When Y8As3Se5 [R-3m] is calculated with DFT (r2SCAN), the DOS-weighted average of E − EF over occupied Se 4p states is -5.04 eV.
When the barium gold hafnium telluride Ba2AuHfTe5 [Cmc21] is calculated with r2SCAN+rVV10, the DOS-weighted average of E − EF over occupied Te 5s states is -10.78 eV, the Te 5p orbital occupancy per atom is 4.8 and the DOS-weighted average of E − EF over occupied Te 5p states is -2.27 eV.
When In2SbTe [P4/mmm] is calculated with r2SCAN+rVV10, the DOS-weighted average of E − EF over occupied Sb 5p states is -2.51 eV, the Te 5s orbital occupancy per atom is 1.7, the DOS-weighted average of E − EF over occupied Te 5s states is -11.51 eV, the Te 5p orbital occupancy per atom is 4.3 and the DOS-weighted average of E − EF over occupied Te 5p states is -3.18 eV.
When the barium lanthanum cobalt arsenide BaLaCo4As4 [P4/mmm] is calculated with DFT (r2SCAN), the DOS-weighted average of E − EF over occupied Co 3d states is -1.95 eV, the As 4s orbital occupancy per atom is 1.6, the DOS-weighted average of E − EF over occupied As 4s states is -11.77 eV, the As 4p orbital occupancy per atom is 3.9 and the DOS-weighted average of E − EF over occupied As 4p states is -4.05 eV.
When La6P3Se2S [C2/m] is calculated with r2SCAN+rVV10, the DOS-weighted average of E − EF over occupied Se 4p states is -4.14 eV, the S 3p orbital occupancy per atom is 4.6 and the DOS-weighted average of E − EF over occupied S 3p states is -4.32 eV.
When the thallium thorium neptunium telluride Tl3ThNp2Te6 [C2/m] is calculated with r2SCAN+rVV10, the DOS-weighted average of E − EF over occupied Te 5p states is -3.58 eV.
When the zinc indium antimonide Zn3InSb3 [R-3] is calculated with r2SCAN+rVV10, the DOS-weighted average of E − EF over occupied Sb 5s states is -9.25 eV, the Sb 5p orbital occupancy per atom is 4.1 and the DOS-weighted average of E − EF over occupied Sb 5p states is -2.68 eV.
We ran r2SCAN+U on K2Pu2Cl7 [Cmmm] and found that its DOS-weighted average of E − EF over occupied Cl 3p states is -5.09 eV.